- WOsB4 (P-6m2): r2SCAN 1/α at 30.4 nm (TDDFT) 26.7 nm, 1/α at 58.4 nm (TDDFT) 5.5 nm, TDDFT reflectance at 30.4 nm 0.90 %, TDDFT reflectance at 58.4 nm 48.8 %
- Ti2W3Re2Os (R-3m): r2SCAN average volume per atom 15 Å³/atom
- Ga3Mo2S7 (P-6): r2SCAN+rVV10 mass density 4.19 g/cc, E_hull (compound itself excluded from the hull) 15 meV per atom, atomization energy per atom 4.42 eV per atom
- Mg2ScS3 (P-3m1): r2SCAN+rVV10, from the optical spectrum intraband plasma frequency 2.27 eV